Simulation summary

## Ba2Te3 (space group P-1, No. 2)
r2SCAN+rVV10 results
electron mass (at 4° from [11−1]): 0.10 m_e
electron mass (at 11° from [111]): 2.5 m_e
electron mass (at 12° from [1−10]): 5.2 m_e